{"compound": "ZrInSb2", "space_group": "Amm2", "system": "(010) surface plane, 4.0 Å film", "method": "r2SCAN", "mean nearest-neighbor separation [angstrom]": 2.887, "geometric slab thickness excluding atomic radii [angstrom]": 3.442, "minimum atomic pair distance r_min [angstrom]": 2.852}
{"compound": "Sr2CoTcO6", "space_group": "I4/m", "system": "(100) surface plane, 8.2 Å film", "method": "r2SCAN", "remark": "not the ground state", "mean nearest-neighbor separation [angstrom]": 1.963, "geometric slab thickness excluding atomic radii [angstrom]": 8.219, "minimum atomic pair distance r_min [angstrom]": 1.712}
{"compound": "SrCuPtGe2", "space_group": "I-4m2", "system": "(100) surface, 10.7 Å film", "method": "r2SCAN", "mean nearest-neighbor separation [angstrom]": 2.598, "geometric slab thickness excluding atomic radii [angstrom]": 9.043, "minimum atomic pair distance r_min [angstrom]": 2.430}
{"compound": "BaIrO3", "space_group": "P6_3mc", "system": "(10-10) surface plane, 9.9 Å film", "method": "r2SCAN", "mean nearest-neighbor separation [angstrom]": 2.163, "geometric slab thickness excluding atomic radii [angstrom]": 8.129, "minimum atomic pair distance r_min [angstrom]": 2.002}
{"compound": "Al3AsSb2", "space_group": "I-4m2", "system": "(100) surface plane, 10.6 Å film", "method": "HSE06", "mean nearest-neighbor separation [angstrom]": 2.554, "geometric slab thickness excluding atomic radii [angstrom]": 9.137, "minimum atomic pair distance r_min [angstrom]": 2.431}
{"compound": "Ba2N2F", "space_group": "C2/c", "system": "(010) surface plane, 8.2 Å film", "method": "r2SCAN", "mean nearest-neighbor separation [angstrom]": 2.080, "geometric slab thickness excluding atomic radii [angstrom]": 7.231, "minimum atomic pair distance r_min [angstrom]": 1.232}
{"compound": "NbCoAl", "space_group": "Pnma", "system": "(010) surface plane, 7.7 Å film", "method": "r2SCAN", "mean nearest-neighbor separation [angstrom]": 2.404, "geometric slab thickness excluding atomic radii [angstrom]": 6.014, "minimum atomic pair distance r_min [angstrom]": 2.368}
{"compound": "BaCu2Al", "space_group": "Pmmn", "system": "(010) surface plane, 13.9 Å film", "method": "r2SCAN", "mean nearest-neighbor separation [angstrom]": 2.622, "geometric slab thickness excluding atomic radii [angstrom]": 12.57, "minimum atomic pair distance r_min [angstrom]": 2.418}
{"compound": "La3In2Ge", "space_group": "P-3m1", "system": "(10-10) surface plane, 14.0 Å film", "method": "r2SCAN", "mean nearest-neighbor separation [angstrom]": 3.185, "geometric slab thickness excluding atomic radii [angstrom]": 12.48, "minimum atomic pair distance r_min [angstrom]": 3.087}
{"compound": "Na2Cu2ZrS4", "space_group": "C2/m", "system": "(010) surface plane, 3.7 Å film", "method": "HSE06", "mean nearest-neighbor separation [angstrom]": 2.369, "geometric slab thickness excluding atomic radii [angstrom]": 4.131, "minimum atomic pair distance r_min [angstrom]": 2.207}
{"compound": "TaMo3", "space_group": "Fm-3m", "system": "(110) surface plane, 13.4 Å film", "method": "r2SCAN", "mean nearest-neighbor separation [angstrom]": 2.700, "geometric slab thickness excluding atomic radii [angstrom]": 11.19, "minimum atomic pair distance r_min [angstrom]": 2.635}
{"compound": "Sc4Ru3Si", "system": "(110) film, about 9 Å thick (on the ordered crystal's own axes), with Os for the outermost Ru", "method": "PBEsol", "mean nearest-neighbor separation [angstrom]": 2.683, "distance between the outermost atomic planes [angstrom]": 7.198, "nearest-neighbor distance between a substituted site and the rest of the film [angstrom]": 2.619}
{"compound": "SnO2", "space_group": "Fd-3m", "system": "(001) surface plane, 6.7 Å film", "method": "r2SCAN", "mean nearest-neighbor separation [angstrom]": 2.064, "geometric slab thickness excluding atomic radii [angstrom]": 4.871, "minimum atomic pair distance r_min [angstrom]": 2.012}
{"compound": "MoPt2", "space_group": "Immm", "system": "(110) surface plane, 6.8 Å film", "method": "r2SCAN", "mean nearest-neighbor separation [angstrom]": 2.677, "geometric slab thickness excluding atomic radii [angstrom]": 4.528, "minimum atomic pair distance r_min [angstrom]": 2.651}
{"compound": "TiVCrMn", "space_group": "P4mm", "system": "(110) surface plane, 10.2 Å film", "method": "r2SCAN", "mean nearest-neighbor separation [angstrom]": 2.437}
{"compound": "In2AlBSb4", "space_group": "Cm", "system": "(010) surface plane, 6.4 Å film", "method": "r2SCAN", "mean nearest-neighbor separation [angstrom]": 2.511, "geometric slab thickness excluding atomic radii [angstrom]": 5.257, "minimum atomic pair distance r_min [angstrom]": 2.254}